Simulation summary

ωB97X-D3(BJ) run on gas-phase reaction Ir(Me-amd)(CO)2 + CH4 → IrH(Me-amd)(CH3)(CO)2, Me-amd: N,N'-dimethylacetamidinate finished: reaction entropy change ΔS at 298 K and a pressure of 1 bar = -141.5 J/(mol K), ZPE contribution to the enthalpy of reaction = 3.4 kJ mol⁻¹
rev-vdW-DF2//r2SCAN+rVV10 run on CoF2(110), reaction Co(acac)* + F* → Co vacancy + CoF(acac)(g) at a top Co atom (originally bonded to 5 F), 1.25 nm² cell (remark: not checked against measurements; its electronic state is in doubt) finished: desorption energy of the volatile etch product = 3.09 eV
rev-vdW-DF2 with HSE06 band edges run on MgZn3Se4 [#215], Zn-site Hf, ordered compound, μ_i set to the pure elements (remark: not checked against measurements) finished: E_form (E_F at midgap) = 0.06 eV, lowest-formation-energy charge state at midgap = 2 e
r²SCAN run on amorphous Ga-Zn oxide (Ga:Zn = 2:1), O vacancy (charge +1; the missing O was bonded to 3 Ga; nearest metals Ga at 1.6 Å, Ga at 2.1 Å, Ga at 2.2 Å, Ga at 3.1 Å and Zn at 3.3 Å) (remark: not checked against measurements; a learned potential made the glass; this form is never the stable one in HSE06) finished: standard deviation of the complete electron paramagnetic resonance line shape from hyperfine coupling to indium, gallium and hydrogen nuclei = 87.8 mT, overall ESR hyperfine broadening from In, Ga and H nuclei (standard deviation σ, single dominant nucleus excluded) = 10.6 mT, spin delocalization (participation ratio, fraction of the ~170-atom cell) = 0.036
rev-vdW-DF2 run on AlHI* on Al-terminated NiAl(100) (remark: some starts fell apart, so it may be short-lived) finished: shortest adsorbate-surface Al-Al bond length = 2.68 Å, shortest H–Al bond length between adsorbate and surface = 1.70 Å, intra-adsorbate Al–H bond length = 1.79 Å, intra-adsorbate Al–I bond length = 2.52 Å
HSE run on substitutional aluminum (Al_Hf) near the interface in an amorphous HfO2-on-Al2O3 stack, both layers amorphous, a-HfO2 side, 5.5 Å from interface 2, site with 6 O nearest neighbors (remark: one site in one model; involves a charge at which the stack's own anions bond to each other; this method missed its lab check) finished: defect effective U parameter centered on charge state 0 = -0.59 eV
spin-polarized r2SCAN+rVV10 on geometries relaxed without spin run on shorted capacitor of tetragonal (P4mm) PbTiO3 (001) on SrO-ended SrRuO3(001) and under Au(001), 17-cation-plane film with TiO2 terminations, cubic-perovskite SrRuO3 and fcc Au matched to the film in-plane lattice, sharp interfaces, single domain, P pointing toward the bottom interface after spontaneously switching from the opposite state (remark: the same calculation in HSE06 missed its lab check; the top electrode is strained by up to 5.7%; sensitive to the k-mesh; carriers spilled into the film in r2SCAN+rVV10, so barriers and fields reflect a pinned band edge, not the interface) finished: n-type SBH (polarization away from the interface) = 0.94 eV, n-type SBH (polarization into the interface) = -0.30 eV, hole Schottky barrier height with polarization pointing away from the interface = 1.03 eV, depth of the valence-band maximum below the electrode Fermi level (P toward the interface) = 2.26 eV
GGA-PBEsol run on α-cristobalite SiO2(101) slab bearing 4.9 single silanols (≡Si-OH) per square nanometer of surface, band of the antisymmetric Si-Cl stretch of Cl bonded to Si (mixed with the skeletal bend at Si bonded to three Cl and O; 3 modes per cell) at the reacting site after the step Hf-O-H* + SiCl4 → Hf-O-SiCl3* + HCl (earlier: HfCl4 binds at O-H and loses Cl as HCl, then H2O replaces the grafted group's Cl with OH, releasing HCl (three times)), slab model with a cell area of 1.6 nm² (remark: such values missed their lab check in r2SCAN+rVV10; another conformer than in r2SCAN+rVV10; the product may have lower forms) finished: intensity-weighted centroid of the harmonic frequencies = 612 cm-1
RPBE on r2SCAN geometries run on pristine Cu(110) after an uptake of 16.7 Cl atoms nm⁻², recoil ejection of Cu from the surface, outward normal recoil of Cu (2 Cu-Cu, 4 Cu-Cl surface bonds, depth 1.65 Å below the top atom), cell area 0.72 nm², 0 K (remark: the same calculation in r2SCAN missed its lab check on differences between elements' cohesive energies) finished: single-point removal energy of neutral Cu with no geometry optimization = 3.08 eV
ωB97M-V/SMD//B3LYP-D4 run on attack of aqueous HF on Si(SiH3)3–H (molecular model of Si) with Si–H bond rupture, 1 extra explicit H2O, 1 M etchant, direct path, no adduct (remark: this method missed its lab check) finished: gas-phase electronic contribution to the activation free energy at 25 °C = 181.1 kJ mol⁻¹, continuum solvation term of the activation Gibbs energy ΔG‡ at 25 °C = -69.2 kJ mol⁻¹, ZPE correction to the activation free energy at 25 °C = 0.1 kJ mol⁻¹, thermal enthalpy contribution to ΔG‡ at 25 °C = 0.6 kJ mol⁻¹, entropic component of the activation free energy (−TΔS, 25 °C) = 40.9 kJ mol⁻¹
HSE06 on r2SCAN geometries run on amorphous In-Ga oxide (In:Ga = 1:5), H atom (neighbours Ga at 1.52 Å (which has 3 O); nearest O at 2.63 and 2.72 Å) at an O vacancy holding one H (charge -1; as H on metal; the missing O was bonded to 1 In and 2 Ga; nearest metals Ga at 1.8 Å, In at 2.1 Å, Ga at 2.1 Å, Ga at 3.4 Å and Ga at 3.6 Å) (remark: such values missed their lab check, which had only other elements; a learned potential made the glass; metals trap two of the electrons, and in HSE06 such forms are almost never as stable as charge +1) finished: ²H quadrupolar coupling constant (C_Q) = 0.089 MHz, asymmetry parameter η of the electric field gradient tensor = 0.05
PBE0-D3(BJ) on r2SCAN+rVV10 geometries run on amorphous TiO2, reaction Ti-O + CH3OH → Ti-OCH3 + H-O of one molecule with one Ti-O bond, lowest found in a search over such bonds (remark: barely checked against measurements; a learned potential made the glass; probably about 0.2 eV too low, to judge by coupled cluster on molecules; the search is unsure in glasses with a metal; the molecule may have easier ways to react; the attacked bond doesn't fully break) finished: energy of the transition state with respect to the separated reactants (free molecule and glass) = 0.11 eV